| Compound | Symmetry | Method | Vibrational free energy F_vib at T = 50 K [meV atom⁻¹] | Vibrational free energy F_vib at T = 100 K [meV atom⁻¹] | Vibrational free energy F_vib at T = 200 K [meV atom⁻¹] | Vibrational free energy F_vib at T = 298 K [meV atom⁻¹] | Vibrational free energy F_vib at T = 600 K [meV atom⁻¹] | Vibrational free energy F_vib at T = 1000 K [meV atom⁻¹] |
|---|---|---|---|---|---|---|---|---|
| Lu₂Ti₂O₇ (lutetium titanate) | C2/m, #12 | DFT (r2SCAN) | 67 | 65 | 55 | 38 | -52 | -225 |
| Ta2Te3 | C2/m | r²SCAN+rVV10 | 23 | 17 | -8 | -44 | -199 | -464 |
| SrIn2O4 | Fd-3m | DFT (r2SCAN) | 55 | 53 | 41 | 22 | -77 | -265 |
| Sr₆N₂Te₃ | R3̄c, #167 | r²SCAN+rVV10 | 27 | 22 | -2 | -37 | -186 | -444 |
| ScGaO3 | P63cm | DFT (r2SCAN) | 71 | 70 | 64 | 51 | -25 | -181 |
| NaClO2·3H2O | P-1 | r²SCAN+rVV10 | 178 | 176 | 167 | 153 | 81 | -57 |
| LaTeF | P6₃/mmc, #194 | DFT (r2SCAN) | 27 | 22 | 0.0 | -34 | -179 | -432 |
| YCu₂InO₄ | P3̄m1, #164 | DFT (r2SCAN) | 56 | 54 | 41 | 20 | -83 | -275 |
| Yb4OCl6 | P63mc | DFT (r2SCAN) | 27 | 22 | -2 | -37 | -186 | -443 |
| NiFeTeO₆ | P4₂nm, #102 | r²SCAN+U | 71 | 70 | 63 | 50 | -28 | -185 |
| CuBe2GaTe4 | I-42m | r²SCAN+rVV10 | 37 | 33 | 13 | -16 | -147 | -380 |
| Ba₃Mn₂O₈ (barium manganate(V)) | R3̄m, #166 | r²SCAN+U | 58 | 55 | 41 | 18 | -90 | -289 |
| ordered MgSiAs₀.₅P₁.₅ | C2, #5 | DFT (r2SCAN) | 52 | 50 | 38 | 18 | -82 | -272 |
| Sr₂RuH₆ | Fm3̄m, #225 | DFT (r2SCAN) | 138 | 137 | 129 | 116 | 54 | -73 |
| Cu2MgMnS4 | I-42m | DFT (r2SCAN) | 38 | 35 | 18 | -8 | -131 | -352 |
| Sm₂Co(SO₄)₂(TeO₃)₂ | P1̄, #2 | r²SCAN+U | 78 | 76 | 65 | 48 | -40 | -209 |
| Nd₃MnAlS₇ | P6₃, #173 | DFT (r2SCAN) | 37 | 34 | 17 | -9 | -133 | -356 |
| MnGaF₅ | C2/c, #15 | r²SCAN+U | 51 | 48 | 35 | 13 | -93 | -290 |
| I-copper tungsten selenide | - | r²SCAN+rVV10 | 29 | 24 | 2 | -31 | -174 | -424 |
| LiBiF4 | I41/a | DFT (r2SCAN) | 45 | 42 | 28 | 5 | -107 | -314 |
| HgS2O7 | P21/c | DFT (r2SCAN) | 90 | 87 | 74 | 55 | -35 | -206 |
| CoPdF₆ | R3̄, #148 | r²SCAN+U | 56 | 55 | 44 | 25 | -70 | -254 |
| YMgRh₄In₂ | P4/mmm, #123 | DFT (r2SCAN) | 29 | 25 | 6 | -24 | -160 | -400 |
| Ti2B3 | Cmcm | DFT (r2SCAN) | 94 | 93 | 90 | 82 | 26 | -100 |